Calculated properties

an unsupported (-111) nanosheet comprising 5 cationic layers of m-ZrO2 (P21/c) (NH3 adsorbed on both faces, 1 per 44 Å² on each) was studied in r2SCAN+rVV10 (remark: not checked against measurements), where its mean bond length of O bound to 4 cations (at the surface) equals 2.20 Å and its mean Bader charge of O bound to 4 cations (at the surface) equals -1.36 e.